PBE+D3(BJ) predicts that BiSb3Se4Te2 (space group Pm) has a minimum distance from Se to its nearest neighbors of 2.737 angstrom and a distance from Se to its farthest first-shell neighbor of 2.929 angstrom. PBE+D3(BJ) gives Bi3SbSeTe5 (space group Cm) a minimum distance from Se to its nearest neighbors of 2.767 angstrom and a distance from Se to its farthest first-shell neighbor of 2.928 angstrom. GGA-PBEsol gives Cd3S2Se (space group C2/m) a minimum distance from Se to its nearest neighbors of 2.677 angstrom and a distance from Se to its farthest first-shell neighbor of 2.894 angstrom. PBE+D3(BJ) gives Hf2Sn2Se3S5 (space group Cm) a minimum distance from Se to its nearest neighbors of 2.668 angstrom and a distance from Se to its farthest first-shell neighbor of 2.741 angstrom.